Computed values

When WO2Cl2(ads) → WOCl2(ads) + O(ads) on tetragonal WSi2(112) (Si termination, Si precoverage 14.5 nm⁻²) (surface cell area 1.24 nm²) is calculated with rev-vdW-DF2 (remark: the saddle has no imaginary mode on a rigid slab; the search may have missed a lower arrangement of the layer; the saddle is mainly another motion than the bond's breaking), the W-O distance in the transition state (breaking bond) is 2.18 Å, the net Bader charge on the adsorbate in the transition state is -1.59 e and the zero-point correction to the forward barrier is -0.02 eV.